scheelite CaWO₄, +3% uniaxial strain along [001], other dimensions held by SevenNet-l3i5 (machine-learned potential) => ΔE vs. the undeformed cell 3.738 meV atom⁻¹, uniaxial stress (tension positive) 2.807 GPa
Ca2LaTaO6 (R-3) by GGA-PBEsol => electron band mass 0.76 m_e
Sc3FeO (Pm-3m) by PET-OMat-S (machine-learned potential) (remark: without LO-TO splitting) => highest Γ-point phonon frequency 433 cm⁻¹
TaW₅Nb₂ (I4/mmm), on the lattice of TaW5Mo2 by GGA-PBEsol => density of states within about 0.2 eV of the Fermi energy 0.428 states/eV per atom
Co₂NiAl₃ (P4/mmm) by DFT-LDA => theoretical energy band gap 0.00 eV
In3Ga3Sb5As (P3m1) by HSE12 => theoretical energy band gap 0.27 eV
Rb₂NaNbO₄ (I4̄2m) by GGA-PBEsol => D_calc 3.510 g cm⁻³, mean nearest-neighbor separation 2.144 Å, lattice parameter a 5.246 Å, unit-cell parameter c 12.06 Å, average distance from the Na site to its 4 nearest neighbors 2.434 Å
Ti₃InSi₂ (P4/mmm) by PET-OMAD-S (machine-learned potential) => VRH shear modulus G 37.77 GPa, polycrystalline Young's modulus (Hill) 103.1 GPa, elastic stiffness c11 225.9 GPa, elastic stiffness c12 60.88 GPa, elastic stiffness c13 90.15 GPa, elastic stiffness c33 209.6 GPa
K2NiF4-type Ba₂SnO₄, -1% uniaxial strain along [110] by rigid-ion Morse (force field) => ΔE vs. the undeformed cell 0.907 meV atom⁻¹, uniaxial stress (tension positive) -1.790 GPa
KAlO₂ (P6₃/mmc) by HSE (remark: doubtful: it includes the strain energy of another functional's geometry) => formation energy per atom -2.42 eV/atom [lab value: KAlO2 (Pbca): formation enthalpy = -1141 kJ/mol (298 K)]
TiNb2TaC3 (R3m) by OFR2 (remark: doubtful: it includes the strain energy of another functional's geometry) => formation energy per atom -0.72 eV/atom
TiTa₅C₃ (R3) by r2SCAN+SOC => density of states within about 0.2 eV of the Fermi energy 0.414 states/eV per atom
Pd₂Au (C2/c) by HSE => density of states within about 0.2 eV of the Fermi energy 1.060 states/eV per atom
Ge₂BiInTe₅ (Cm) by vdW-DF2 (remark: doubtful) => electron band mass 0.16 m_e
AlCo2Ni (P4/mmm) by HSE (remark: doubtful: it relaxed to a cell whose proportions differ from the given one's by over 8%) => density of states within about 0.4 eV of the Fermi energy 0.288 states/eV per atom, near-EF spin polarization -1.40 %, max. atomic spin moment ms 1.992 μ_B
RhO₂F₆ (P1̄), at 4 GPa by rVV10 => max. atomic spin moment ms 1.125 μ_B